Computed values

According to LDA on r2SCAN+rVV10 geometries, a free-standing (001) film of 10 cation layers cut from rutile (P42/mnm) TiO2 (2×2 cell, with 8 HF taken up on each face per 84 Å² cell) (remark: not checked against measurements; sensitive to the arrangement of H) has a magnitude of the vacuum potential step across the slab of 0.03 eV.
At the LDA on r2SCAN+rVV10 geometries level, an isolated GeO2(110) slab of 4 cation planes built from the α-PbO2-like Pbcn phase (indexed on a 4.3 × 5.3 × 4.8 Å cell, with 3 H2O taken up on each face per 33 Å² cell) (remark: not checked against measurements; some molecules are loosely bound and turn easily; sensitive to the arrangement of H) shows a magnitude of the vacuum potential step across the slab of 0.01 eV.
According to PBEsol on r2SCAN+rVV10 geometries, a free-standing (100) slab of antipolar orthorhombic (Pbca) HfO2 with 7 cation layers (indexed on a 10.0 × 5.2 × 5.0 Å cell, bare) (remark: not checked against measurements) has a magnitude of the vacuum potential step across the slab of 0.19 eV.
According to LDA on r2SCAN+rVV10 geometries, an isolated SnO2(110) slab of 4 cation planes built from the α-PbO2-like Pbcn phase (indexed on a 4.7 × 5.7 × 5.2 Å cell, with 2 HF taken up on each face per 39 Å² cell) (remark: not checked against measurements; sensitive to the arrangement of H) has a magnitude of the vacuum potential step across the slab of 0.00 eV.